Simulation summary

- Pd3Si2 (P-6m2): PBEsol volume 15 Å³/atom
- SiO2 (Fd-3m), +0.5% biaxial strain in the (111) plane: non-SCC DFTB (tight binding) energy relative to the unstrained cell 0.745 meV/atom, mean in-plane stress, positive in tension 1.470 GPa